DFT results

Q: What does r²SCAN+rVV10 give for a C atom (in a molecule with no bond to the surface; bonded to 3 H and C) of intact adsorbed acetic acid on SiO2(101) (α-cristobalite, OSiMe3: 2.4 nm⁻², OH: 2.4 nm⁻²) (coverage = 0.61/nm2) (remark: one of several forms of this termination; at best metastable, as a reacted form is lower)?
A: The length of the C–H bond is 1.09 Å, the d_C-C is 1.50 Å and the vertical offset Δz from the highest non-H atom of the pre-adsorption surface is 0.5 Å.